Compound; Space group; System; Theory; Result; lab value
cubic Hf4Co7Ge6; #229; -; DFT-PBEsol; atomic volume 13.6 Å³ per atom; -
cubic RuNi2Ga; #225; under an applied pressure of 8 GPa; DFT-PBE; magnetic moment per atom 0.27 μB per atom; -
orthorhombic CaCo2O4; #59; -; HSE03; computed lowest direct bandgap 3.807 eV; -
TiNbSiGe; Pmm2; -; DFT-PBEsol; atomic volume 15.5 Å³ per atom; -
B2 NiAl; -; -; DFT-PBE; "lattice constant a 2.894 Å; crystallographic density Dx 5.871 g/cm³; nearest-neighbor distance averaged over all atoms 2.506 Å; shortest Ni–neighbor distance in the first coordination shell 2.506 Å; longest Ni bond length in the first coordination shell 2.506 Å"; a = 2.887 Å (B2 (CsCl type), stoichiometric), density = 5.86 g/cm³
cubic Fe3Au; #221; -; DFT (r2SCAN); magnetic moment per atom 2.22 μB per atom; -
BiSbS3; -; 2D form; DFT-PBE; enthalpy of formation -0.27 eV/atom; -
monoclinic CsFeGe3O8; #5; -; PBE+U; magnetic moment per atom 0.00 μB per atom; -